* non-crystalline InGaZnO4, O atom (bonded to 1 In, 1 Ga and 2 Zn; 2.76 Å from the defect) at an O vacancy (charge +2; the missing O was bonded to 1 In, 2 Ga and 1 Zn; nearest metals In at 2.3 Å, Zn at 2.3 Å, Ga at 2.4 Å, Ga at 2.7 Å and Ga at 2.9 Å): r²SCAN (remark: such values missed their lab check; a learned potential made the glass; includes a lasting rearrangement of the glass) quadrupole coupling C_Q of ¹⁷O 1.45 MHz, field-gradient asymmetry η 0.85